Simulation summary

RuAsP3 in P1, No. 1 was studied in r2SCAN+rVV10, where its bulk modulus equals 150 GPa.